Simulation summary

Formula, Space group, Functional, Result
AlIn2ScO6, R3, MACE-MPA-0 (machine-learned potential), shear modulus (Hill average) 80.78 GPa; Young's modulus (Hill average) 209.2 GPa; elastic constant C11 307.4 GPa; elastic constant C12 139.7 GPa; elastic constant C13 102.9 GPa; elastic constant C33 241.7 GPa
Ni2CoHf3P3, Amm2, PET-OMat-S (machine-learned potential), shear modulus (Hill average) 72.63 GPa; Young's modulus (Hill average) 191.9 GPa
AlBN2, P3m1, GGA-PBE, shear modulus (Hill average) 136.5 GPa; Young's modulus (Hill average) 344.7 GPa; elastic constant C11 412.9 GPa; elastic constant C12 161.4 GPa; elastic constant C13 106.9 GPa
SnMg2SiN4, I-4, SevenNet-0 (machine-learned potential), shear modulus (Hill average) 72.70 GPa; Young's modulus (Hill average) 185.8 GPa; elastic constant C11 200.6 GPa; elastic constant C12 99.24 GPa; elastic constant C13 116.3 GPa; elastic constant C33 188.3 GPa